First-principles data

Ta4 cluster on Al(111) (most stable cluster geometry obtained, surface reaction not included) was studied in GGA-PBEsol (remark: the same calculation in r2SCAN+rVV10 missed its lab check; rests on an intact structure that is metastable against reacting with the surface), where its binding energy per atom against isolated adatoms (positive if bound) equals 1.85 eV, its energy to detach one atom as an isolated adatom equals 2.03 eV, its energy per atom relative to the bulk metal equals 1.99 eV and its binding energy per atom against free atoms (positive if bound) equals 6.94 eV.
Be-doped rock-salt MgO (1 Be replacing Mg in 16 formula units) (film of Cm symmetry, (001) orientation, epitaxially clamped to VN) was studied in GGA-PBEsol (remark: not checked against measurements), where its strain energy relative to the stress-free cell equals 32.1 meV per formula unit, its mean in-plane stress (positive if tensile) equals -10.1 GPa and its imposed biaxial strain (positive if tensile) equals -2.92 %.